DFT results

With DFT (r2SCAN), we obtain for Ca2ScMn6Si6 in I4/mmm a theoretical density of 4.10 g/cc, an energy relative to competing phases of 30 meV atom⁻¹, a cohesive energy of the solid of 4.20 eV/atom and a DOS at EF of 0.54 per eV per atom. Calculations on Sc3PbB in Pm-3m with DFT (r2SCAN) yield a theoretical density of 5.75 g/cc, an energy relative to competing phases of -38 meV atom⁻¹, a cohesive energy of the solid of 4.85 eV/atom and a DOS at EF of 0.22 per eV per atom. Calculations on PrZn5 in P6/mmm with DFT (r2SCAN) yield a theoretical density of 7.43 g/cc, an energy relative to competing phases of -1 meV atom⁻¹ and a DOS at EF of 0.33 per eV per atom. With DFT (r2SCAN), we obtain for Zn2TeS in I-42d a theoretical density of 5.09 g/cc, an energy relative to competing phases of 39 meV atom⁻¹ and a cohesive energy of the solid of 2.78 eV/atom. With DFT (r2SCAN), we obtain for ZnBe2S3 in Fdd2 a theoretical density of 3.10 g/cc, an energy relative to competing phases of 18 meV atom⁻¹ and a cohesive energy of the solid of 4.10 eV/atom. Calculations on Y2AgS in P21/m (NSP calculation) with DFT (r2SCAN) yield a theoretical density of 5.58 g/cc, a cohesive energy of the solid of 4.73 eV/atom and a DOS at EF of 0.649 per eV per atom. With r2SCAN+rVV10, we obtain for Sr2Bi2O2S3 in C2/m a theoretical density of 5.93 g/cc and a cohesive energy of the solid of 4.39 eV/atom. Calculations on Sr2IrO4 in I41/acd with DFT (r2SCAN) yield a theoretical density of 7.38 g/cc, an energy relative to competing phases of 7 meV atom⁻¹, a cohesive energy of the solid of 5.35 eV/atom and a DOS at EF of 0.33 per eV per atom. Calculations on RuNbO4 in I41md with DFT (r2SCAN) yield a theoretical density of 6.39 g/cc, an energy relative to competing phases of 17 meV atom⁻¹, a cohesive energy of the solid of 6.11 eV/atom and a DOS at EF of 0.11 per eV per atom. With r2SCAN+rVV10, we obtain for Cd4SeS3 in P-43m a theoretical density of 5.02 g/cc, an energy relative to competing phases of 6 meV atom⁻¹ and a cohesive energy of the solid of 2.92 eV/atom. With DFT (PBEsol), we obtain for Zr3O in R-3c a theoretical density of 6.90 g/cc, an energy relative to competing phases of -12 meV atom⁻¹ and a DOS at EF of 0.39 per eV per atom. With DFT (r2SCAN), we obtain for In3GaTe4 in I-42m a theoretical density of 5.96 g/cc, an energy relative to competing phases of 101 meV atom⁻¹ and a cohesive energy of the solid of 2.76 eV/atom.